DFT results

Compound & Space group & System & Functional & Remark & Result \\
\hline
WMoTiO9 & P4mm & - & HSE06 & - & cell volume per atom 14 Å^3/atom \\
ordered CsLiSe0.5S0.5 & P-1 & - & WC & doubtful: it includes the strain energy of another functional's geometry & ΔE_mix vs. Cmcm CsLiSe and Cmcm CsLiS 1.603 meV/atom \\
ZnCaSO & Pmm2 & - & r2SCAN+rVV10 & doubtful: it includes the strain energy of another functional's geometry & ΔE_mix vs. Pmmn CaZnO2 and Pmmn CaZnS2 224.4 meV/atom \\
NiPdPt2Sn2 & Pm & - & mBEEF & - & calculated band gap Eg 0.0 eV \\
ordered MgS0.2Se0.8 & Immm & (010) surface, 5.4 Å film & sX-LDA & - & calculated direct band gap 2.854 eV \\
Ni5Ge & C2/m & (100) surface, 11.0 Å film & r²SCAN & - & net magnetization 0.4 μB/atom \\
Pd3PtLa4 & Pmm2 & In_Pd center (site 2 of 3), 8.33% In & r²SCAN & - & N(E) within ~0.4 eV of EF 0.748 states/eV per atom \\
Sc2MgCSb & P4/mmm & neutral C_i center, 30-atom cell & WC & - & N(E) within ~0.4 eV of EF 0.382 states/eV per atom \\
Sc2Se3 & R-3 & Hf substituting for Sc (site 3 of 3), 1 in 16 & HSE06 & doubtful & net spin magnetic moment per cell 1 μ_B \\
rock-salt indium(II) selenide & - & - & MS1 & - & N(E) within ~0.4 eV of EF 0.427 states/eV per atom \\
LiLa2FeO6 & R-3 & neutral Fe-on-La antisite, 40-atom cell & HSE06 & not the ground state & calculated widest DOS gap near the Fermi level EF 2.511 eV; calculated energy of the lowest unoccupied state relative to the highest occupied state 2.511 eV; net spin magnetic moment per cell 17 μ_B; largest local magnetic moment (spin contribution) 4.175 μ_B \\
AlGaBaSeS3 & Aem2 & - & PBEsol+D3 & doubtful: it includes the strain energy of another functional's geometry & formation energy from the elements -1.4 eV/atom \\
Al2W3NbN6 & R3 & C_N center (site 3 of 4), 16.7% C & MGGAC & - & N(E) within ~0.4 eV of EF 0.321 states/eV per atom \\
Ti8In & I4/mmm & (001) surface, 3.9 Å film & r2SCAN+rVV10 & - & calculated band gap Eg 0.0 eV \\
IrY2Si2 & C2/m & Mn_Ir center, 1 in 6 & r²SCAN & doubtful: a missing or small moment may come from starting with too little spin, or none & ΔE_sub 2.0 eV \\
ordered Ge3.5Si3.5C & Cm & neutral Si_i center, 32-atom cell, from the pure elements & PBEsol & doubtful: it relaxed to a cell whose proportions differ from the given one's by over 8% & formation energy E_f 1.3 eV \\